DFT results

| Formula | Space group | Case | Theory | Result |
|---|---|---|---|---|
| AlGa5N4Sb2 | P3m1, #156 | - | DFT-HSE06 | calculated Eg 0.00 eV |
| CuAl2-type In2Ag | - | (110) in-plane biaxial strain of -4.5%, no out-of-plane cell relaxation | DFT-r2SCAN | mean density of states in a window of roughly ±0.2 eV centred on EF 0.346 states/eV per atom; elastic strain energy 40.94 meV per atom; ⟨σ∥⟩ (tension positive) -7.498 GPa |
| AlB2As3 | I-4m2, #119 | at 2.5 GPa | DFT-r2SCAN | cell parameter a 3.533 Å; unit-cell parameter c 15.57 Å; ρ 4.671 g/cc; mean nearest-neighbour (NN) spacing 2.154 Å; shortest Al nearest-neighbour distance 2.370 Å; largest Al–ligand distance in the first coordination shell 2.370 Å |
| hexagonal InGaO3 | P63/mmc | -0.75% uniaxial strain along [11-20] | DFT-PBEsol | elastic strain energy 0.368 meV per atom; uniaxial normal stress (compression negative) -1.368 GPa |
| Zn2HgCd3Te6 | Cm, #8 | +3% biaxial strain parallel to (100) | HISS | calculated Eg 1.51 eV |
| AuLa2Ge | Amm2, #38 | - | DFT-HSE06 | calculated Eg 0.00 eV |
| SbNTe | P21/c, #14 | (001) in-plane biaxial strain of +3%, no out-of-plane cell relaxation | DD-RSH-CAM+SOC | calculated minimum direct energy gap 1.513 eV |
| V2Au2MgBaO8 | P-3, #147 | - | B1WC | calculated Eg 2.85 eV |